First-principles data

CaAg<sub>5</sub>In (#119) by r2SCAN meta-GGA -> width of hyperbolic range 0.00 eV, mean interband ε2 from 800 to 2500 nm 47
Rb<sub>4</sub>Hg<sub>2</sub>O (#12) by r2SCAN meta-GGA -> width of hyperbolic range 0.54 eV, mean interband ε2 from 800 to 2500 nm 7.9
La<sub>3</sub>Ga<sub>11</sub> (#71) by r2SCAN meta-GGA -> width of hyperbolic range 0.00 eV, mean interband ε2 from 800 to 2500 nm 58
Sc<sub>8</sub>Ge<sub>3</sub>PTe<sub>4</sub> (#166) by r2SCAN meta-GGA -> width of hyperbolic range 0.00 eV, mean interband ε2 from 800 to 2500 nm 8.6
Co2TmSi2 (I4/mmm) by r2SCAN meta-GGA -> width of hyperbolic range 0.00 eV, mean interband ε2 from 800 to 2500 nm 32
Au4In2Si (P21/m) by r2SCAN meta-GGA -> width of hyperbolic range 0.00 eV, mean interband ε2 from 800 to 2500 nm 60
CaAgAl2 (R-3m) by r2SCAN meta-GGA -> width of hyperbolic range 0.00 eV, mean interband ε2 from 800 to 2500 nm 40
Hf<sub>2</sub>ZnC (#166) by r2SCAN meta-GGA -> width of hyperbolic range 0.00 eV, mean interband ε2 from 800 to 2500 nm 24
Sc<sub>2</sub>Zr (#63) by r2SCAN meta-GGA -> width of hyperbolic range 0.00 eV, mean interband ε2 from 800 to 2500 nm 27
Sc<sub>3</sub>Pt (#62) by r2SCAN meta-GGA -> width of hyperbolic range 0.00 eV, mean interband ε2 from 800 to 2500 nm 28
Zr6IrIn (R-3) by r2SCAN meta-GGA -> width of hyperbolic range 0.00 eV, mean interband ε2 from 800 to 2500 nm 46
TaNi7As2 (I4/mmm) by r2SCAN meta-GGA -> width of hyperbolic range 0.00 eV, mean interband ε2 from 800 to 2500 nm 49
YMg<sub>4</sub>Cu (#51) by r2SCAN meta-GGA -> width of hyperbolic range 0.00 eV, mean interband ε2 from 800 to 2500 nm 50
LaZn<sub>3</sub>Ga<sub>4</sub> (#123) by r2SCAN meta-GGA -> width of hyperbolic range 0.00 eV, mean interband ε2 from 800 to 2500 nm 49
Cu<sub>8</sub>ZnAl<sub>4</sub> (#25) by r2SCAN meta-GGA -> width of hyperbolic range 0.00 eV, mean interband ε2 from 800 to 2500 nm 46
Nb<sub>4</sub>Zn (#12) by r2SCAN meta-GGA -> width of hyperbolic range 0.00 eV, mean interband ε2 from 800 to 2500 nm 64
Mg2AgIn2 (Amm2) by r2SCAN meta-GGA -> width of hyperbolic range 0.00 eV, mean interband ε2 from 800 to 2500 nm 42
Ca2Zn2Ga (Immm) by r2SCAN meta-GGA -> width of hyperbolic range 0.00 eV, mean interband ε2 from 800 to 2500 nm 31
LaY<sub>2</sub>Si<sub>6</sub> (#191) by r2SCAN meta-GGA -> width of hyperbolic range 0.00 eV, mean interband ε2 from 800 to 2500 nm 44
NdAl2Ge2 (P-3m1) by r2SCAN meta-GGA -> width of hyperbolic range 0.42 eV, mean interband ε2 from 800 to 2500 nm 15
SrPtSi<sub>3</sub> (#107) by r2SCAN meta-GGA -> width of hyperbolic range 0.00 eV, mean interband ε2 from 800 to 2500 nm 37
Ca<sub>3</sub>Ni<sub>2</sub>Si<sub>7</sub> (#65) by r2SCAN meta-GGA -> width of hyperbolic range 0.00 eV, mean interband ε2 from 800 to 2500 nm 31
Pd<sub>3</sub>Sn<sub>2</sub>As (#36) by r2SCAN meta-GGA -> width of hyperbolic range 0.00 eV, mean interband ε2 from 800 to 2500 nm 47
BaCu<sub>2</sub>Ga<sub>2</sub> (#139) by r2SCAN meta-GGA -> width of hyperbolic range 0.00 eV, mean interband ε2 from 800 to 2500 nm 21
Au<sub>2</sub>ZnBi (#11) by r2SCAN meta-GGA -> width of hyperbolic range 0.00 eV, mean interband ε2 from 800 to 2500 nm 51
La2Pd5Ge2 (P4/mmm) by r2SCAN meta-GGA -> width of hyperbolic range 0.00 eV, mean interband ε2 from 800 to 2500 nm 27
LaMg<sub>2</sub>Ag<sub>4</sub> (#139) by r2SCAN meta-GGA -> width of hyperbolic range 0.00 eV, mean interband ε2 from 800 to 2500 nm 35
Rb<sub>6</sub>Au<sub>2</sub>OF (#166) by r2SCAN+rVV10 -> width of hyperbolic range 0.00 eV, mean interband ε2 from 800 to 2500 nm 4.3
Cu<sub>3</sub>Se<sub>2</sub> (#160) by r2SCAN meta-GGA -> width of hyperbolic range 0.00 eV, mean interband ε2 from 800 to 2500 nm 7.8
ordered ScHf<sub>0.5</sub>Zr<sub>0.5</sub> (#25) by r2SCAN meta-GGA -> width of hyperbolic range 0.00 eV, mean interband ε2 from 800 to 2500 nm 46
La<sub>2</sub>MgAg<sub>3</sub>Al<sub>4</sub> (#115) by r2SCAN meta-GGA -> width of hyperbolic range 0.00 eV, mean interband ε2 from 800 to 2500 nm 28
Sr<sub>3</sub>Pd<sub>8</sub>Zn (#160) by r2SCAN meta-GGA -> width of hyperbolic range 0.00 eV, mean interband ε2 from 800 to 2500 nm 36